DFT results

With one-shot HSE06 on r2SCAN+rVV10 orbitals and geometries, we obtain for a free-standing TiO$_2$(110) thin film (rutile, P42/mnm, 6 cation layers) (Ca-doped on Ti sites in a 2×1 cell, 1 Ca and 1 O vacancy per 38 Å² cell, bare, dopants in the outermost cation layer) (remark: the same calculation in r2SCAN+rVV10 missed its lab check) a segregation energy per Ca atom from the film center, negative if favored of -1.423 eV per Ca. Calculations on an M-phase (P21/c) ZrO$_2$ ($\bar{1}$11) film with 6 layers of metal ions and vacuum on both sides (bare, defects per 44 Å²: 1 Ca on Zr and 1 V_O, dopant position: cation layer 2 (surface = 1)) with r2SCAN+rVV10 (remark: this method missed its lab check; includes a move of the O vacancy to the surface) yield a segregation energy per Ca atom from the film center, negative if favored of -1.023 eV per Ca.